crystal; symmetry; case; method; remark; result
monoclinic HfO2; -; point defect Mo_i, net spin 1 μB at charge +3 and 2 μB at charge +2, in a metastable form at charge +3; HISS; "the host also self-traps holes; such values missed their lab check"; "vertical PL energy, valence band hole captured by the defect at q = +2 2.05 eV; vertical photoionisation energy for hole release from charge state +3 4.11 eV"
wurtzite GaN; P63mc; Ta on Ga's site, net spin 0 μB at charge +2 and 1 μB at charge +1; HISS; such values missed their lab check; "E_em for electron capture at q = +2 (vertical, if radiative) 0.10 eV; vertical optical ionization energy, electron to the conduction band, initial charge state +1 1.57 eV; vertical PL energy, valence band hole captured by the defect at q = +1 2.49 eV; vertical photoionisation energy for hole release from charge state +2 3.95 eV"